First-principles data

Crystal; Space group; System; Functional; Remark; Maximum zone-center phonon frequency (no LO-TO splitting) [cm^-1]
Ba3Zn2P4; C2/m; -; HSE; without LO-TO splitting; 428
MgCu2SiTe3Se; Cm; -; PET-OMat-S (machine-learned potential); without LO-TO splitting; 357
Zr3C2; P-3m1; -1.5% equibiaxial strain in (11-20); PET-MAD-S 1.6 (machine-learned potential); without LO-TO splitting; 574
WV4C5; P-6m2; -; MACE-MPA-0 (machine-learned potential); without LO-TO splitting; 644
B5N2P2As; I-4m2; at 2.5 GPa; r²SCAN; without LO-TO splitting; 950
In3AlBi4; P-43m; -; PET-OMat-S+D3(BJ) (machine-learned potential); without LO-TO splitting; 258
GaAl3PN3; Pm; -; GGA-PBEsol; without LO-TO splitting; 685
Sn3GeO8; P-4m2; 10 GPa; GGA-PBEsol; without LO-TO splitting; 829
YTeI; Pmmn; -; PET-OMAD-S+D3(BJ) (machine-learned potential); without LO-TO splitting; 191
Pd7Te; Fm-3m; -; GGA-PBEsol; without LO-TO splitting; 221
L12 Mn3Ge; Pm-3m; uniaxially strained by +2.4% along [001], zero transverse strain; r²SCAN; without LO-TO splitting; 256
RbK2H2F; I4/mmm; (001)-plane biaxial strain: +1.5%, cell clamped out of plane; GGA-PBEsol; without LO-TO splitting; 737
Cd5PbSSe5; R3; fixed Cd5HgSSe5 cell; GGA-PBEsol; "doubtful: a control may not isolate what it is meant to, or may not be quite as described; without LO-TO splitting"; 274
C5P4; R3c; -; r2SCAN+D3(BJ); without LO-TO splitting; 1556
cesium hexabromotungstate(V); R-3m; -; DFT-LDA; without LO-TO splitting; 247
CsCl-type ruthenium monosilicide; Pm-3m; ε_[111] = -2.4%, uniaxial; HSE; without LO-TO splitting; 294
Ga2PAs; P3m1; shear strain of +2.25% between the [11-20] and [1-100] directions; GGA-PBEsol; without LO-TO splitting; 372
Li2LuBiTe4; P2/m; -; r²SCAN; without LO-TO splitting; 198
In3AlN3Sb; P3m1; -; HSE; without LO-TO splitting; 723
SrCaAg2P2; P-3m1; -; PET-MAD-S 1.6 (machine-learned potential); without LO-TO splitting; 246
Ag3BiS4; C2/m; -; MACE-MPA-0 (machine-learned potential); without LO-TO splitting; 253
WMoNiAl; F-43m; -; HISS; without LO-TO splitting; 323
TiRhBi; F-43m; -; PET-OMAD-S (machine-learned potential); without LO-TO splitting; 206
Ge3Sn6C; R3m; -; GGA-PBEsol; without LO-TO splitting; 517